Computed values

At the DFT-r2SCAN level, neutral $\mathrm{V_{Ca}}$ (2-fold site) in IrCa$_4$ [Pm$\bar{3}$m, no. 221] (supercell size: 40 atoms) shows a mean outward shift of the defect site's first shell of neighbours of -1.007 Å and a largest shift of a host atom of 1.510 Å.

According to DFT-r2SCAN, a neutral Mg-on-Cu antisite in MgCu2SnSe4 [I-42m] (32-atom cell) has a mean outward shift of the defect site's first shell of neighbours of 0.124 Å and a largest shift of a host atom of 0.134 Å.

At the DFT-r2SCAN level, a neutral Hf-on-Mo antisite in Hf2MoN3 [P-6m2] (48-atom cell) shows a mean outward shift of the defect site's first shell of neighbours of 0.044 Å and a largest shift of a host atom of 0.050 Å.

According to DFT-r2SCAN, a neutral Al vacancy in BaLaAl2Ge2 [P-3m1] (54-atom cell) has a mean outward shift of the defect site's first shell of neighbours of -0.083 Å.

According to DFT-r2SCAN, neutral $\mathrm{P_{As}}$ in La$_6$P$_3$As$_2$Bi [C2/m, no. 12] (supercell size: 36 atoms) has a mean outward shift of the defect site's first shell of neighbours of -0.032 Å and a largest shift of a host atom of 0.038 Å.

At the DFT-r2SCAN level, neutral $\mathrm{V_{Ga}}$ (site 2 of 3) in Al$_2$Ga$_3$BAs$_6$ [C2, no. 5] (supercell size: 72 atoms) shows a mean outward shift of the defect site's first shell of neighbours of -0.188 Å and a largest shift of a host atom of 0.272 Å.

At the DFT-r2SCAN level, neutral $\mathrm{V_{O}}$ (next to 2 Ca and 3 In) in In$_2$CaO$_4$ [Cmcm, no. 63] (supercell size: 28 atoms) shows a mean outward shift of the defect site's first shell of neighbours of -0.006 Å and a largest shift of a host atom of 0.145 Å.

According to DFT-r2SCAN, neutral $\mathrm{V_{Ga}}$ (4-fold site) in Ga$_3$PtBa [I4mm, no. 107] (supercell size: 25 atoms) has a mean outward shift of the defect site's first shell of neighbours of 0.165 Å and a largest shift of a host atom of 0.235 Å.

At the DFT-r2SCAN level, neutral selenium on the tin site (next to 2 S, 2 Se and 2 Te) in SSeSn$_{2}$Te$_{2}$ [No. 12] (simulation box of 36 atoms) shows a mean outward shift of the defect site's first shell of neighbours of -0.039 Å and a largest shift of a host atom of 0.060 Å.

According to DFT-PBEsol, neutral $\mathrm{Au_{Zn}}$ in Zn$_6$Au$_6$Ca [P6/mmm, no. 191] (supercell size: 39 atoms) has a mean outward shift of the defect site's first shell of neighbours of 0.081 Å and a largest shift of a host atom of 0.316 Å.

According to DFT-r2SCAN, neutral $\mathrm{V_{Ag}}$ in Bi$_6$AgPt [R$\bar{3}$, no. 148] (supercell size: 32 atoms) has a mean outward shift of the defect site's first shell of neighbours of -0.103 Å and a largest shift of a host atom of 0.158 Å.

At the DFT-r2SCAN level, neutral $\mathrm{Y_{Mg}}$ in Y$_2$MgO$_4$ [Imma, no. 74] (supercell size: 28 atoms) shows a mean outward shift of the defect site's first shell of neighbours of 0.077 Å and a largest shift of a host atom of 0.150 Å.

At the DFT-r2SCAN level, neutral $\mathrm{V_{Cl}}$ (5-fold site) in TaRb$_2$SCl$_5$ [I4mm, no. 107] (supercell size: 36 atoms) shows a mean outward shift of the defect site's first shell of neighbours of 0.083 Å and a largest shift of a host atom of 0.306 Å.

At the DFT-r2SCAN level, a neutral Nb vacancy in NbAlC [P4/nmm] (48-atom cell) shows a mean outward shift of the defect site's first shell of neighbours of 0.024 Å and a largest shift of a host atom of 0.162 Å.

At the r²SCAN+D3(BJ) level, a neutral Sn vacancy (site 2 of 4) in Sn4S3Se2Te3 [P3m1] (36-atom cell) (remark: doubtful: a reported test of magnetic order or of stability may not show what is said of it) shows a mean outward shift of the defect site's first shell of neighbours of -0.015 Å and a largest shift of a host atom of 2.046 Å.

According to DFT-r2SCAN, neutral $\mathrm{C_{N}}$ (next to 2 Nb and 4 Ti) in Nb$_2$Ti$_2$CN$_3$ [P4/mmm, no. 123] (supercell size: 32 atoms) has a mean outward shift of the defect site's first shell of neighbours of -0.044 Å and a largest shift of a host atom of 0.046 Å.

At the DFT-r2SCAN level, neutral $\mathrm{V_{N}}$ (site 2 of 2) in CrCa$_3$N$_3$ [Cmcm, no. 63] (supercell size: 28 atoms) shows a mean outward shift of the defect site's first shell of neighbours of 0.087 Å and a largest shift of a host atom of 0.117 Å.

At the DFT-r2SCAN level, neutral $\mathrm{V_{Si}}$ in CuSr$_2$Si [R3m, no. 160] (supercell size: 28 atoms) shows a mean outward shift of the defect site's first shell of neighbours of 0.295 Å and a largest shift of a host atom of 0.295 Å.

At the r²SCAN+rVV10 level, neutral $\mathrm{V_{Mo}}$ (site 2 of 3) in Mo$_3$NbSe$_6$Te$_2$ [P3m1, no. 156] (supercell size: 36 atoms) shows a mean outward shift of the defect site's first shell of neighbours of -0.004 Å and a largest shift of a host atom of 0.224 Å.

According to DFT-r2SCAN, a neutral Pt-on-Ir antisite (next to 8 Al and 2 Cu) in Ir2PtCuAl8 [P422] (24-atom cell) has a mean outward shift of the defect site's first shell of neighbours of 0.024 Å and a largest shift of a host atom of 0.033 Å.

At the DFT-r2SCAN level, neutral $\mathrm{V_{Cr}}$ (site 1 of 2) in Cr$_2$SrBa$_2$O$_8$ [R3m, no. 160] (supercell size: 26 atoms) shows a mean outward shift of the defect site's first shell of neighbours of 0.386 Å and a largest shift of a host atom of 0.399 Å.

At the DFT-PBEsol level, neutral $\mathrm{Mn_{Ge}}$ in Hg2CuTi-type CoMn$_2$Ge (supercell size: 32 atoms) (remark: doubtful) shows a mean outward shift of the defect site's first shell of neighbours of -0.049 Å and a largest shift of a host atom of 0.101 Å.

According to DFT-r2SCAN, neutral $\mathrm{V_{Ti}}$ (site 2 of 3) in Ga$_2$Ti$_5$N$_3$ [R$\bar{3}$m, no. 166] (supercell size: 40 atoms) has a mean outward shift of the defect site's first shell of neighbours of 0.078 Å and a largest shift of a host atom of 0.089 Å.

According to DFT-r2SCAN, neutral $\mathrm{Sn_{In}}$ in SnIn$_2$Ag$_8$ [P$\bar{1}$, no. 2] (supercell size: 33 atoms) has a mean outward shift of the defect site's first shell of neighbours of 0.014 Å and a largest shift of a host atom of 0.021 Å.

At the DFT-r2SCAN level, neutral $\mathrm{Ti_{Hf}}$ in Ti$_5$HfN$_6$ [P4/mmm, no. 123] (supercell size: 48 atoms) shows a mean outward shift of the defect site's first shell of neighbours of -0.032 Å and a largest shift of a host atom of 0.045 Å.

At the DFT-r2SCAN level, a neutral Al-on-Cu antisite (next to 6 Al and 4 Cu) in ZrCu5Al7 [C2] (26-atom cell) shows a mean outward shift of the defect site's first shell of neighbours of 0.052 Å and a largest shift of a host atom of 0.196 Å.

At the DFT-r2SCAN level, neutral $\mathrm{V_{Ni}}$ (site 1 of 2) in Al$_4$Ni$_2$PtRu [P4/mmm, no. 123] (supercell size: 32 atoms) shows a mean outward shift of the defect site's first shell of neighbours of -0.027 Å and a largest shift of a host atom of 0.027 Å.

According to DFT-r2SCAN, a neutral O vacancy in Sc3InO [Pm-3m] (35-atom cell) has a mean outward shift of the defect site's first shell of neighbours of 0.010 Å and a largest shift of a host atom of 0.029 Å.

At the DFT-r2SCAN level, neutral $\mathrm{V_{Te}}$ (next to 1 Ga and 5 In) in Ga$_3$In$_5$Te$_8$ [I4/mmm, no. 139] (supercell size: 32 atoms) shows a mean outward shift of the defect site's first shell of neighbours of -0.204 Å and a largest shift of a host atom of 1.199 Å.

According to DFT-r2SCAN, a neutral Mg vacancy (next to 3 S and 1 Se) in MgCdSSe [Cm] (36-atom cell) has a mean outward shift of the defect site's first shell of neighbours of 0.103 Å and a largest shift of a host atom of 0.219 Å.

At the DFT-r2SCAN level, neutral $\mathrm{V_{In}}$ in Sn$_2$InY$_2$ [P4/mbm, no. 127] (supercell size: 30 atoms) shows a mean outward shift of the defect site's first shell of neighbours of -0.180 Å and a largest shift of a host atom of 0.307 Å.

At the DFT-r2SCAN level, neutral $\mathrm{V_{Cu}}$ (next to 4 Al, 3 Cu and 4 Ir) in Al$_3$Cu$_3$Ir$_2$ [P3m1, no. 156] (supercell size: 32 atoms) shows a mean outward shift of the defect site's first shell of neighbours of -0.028 Å and a largest shift of a host atom of 1.711 Å.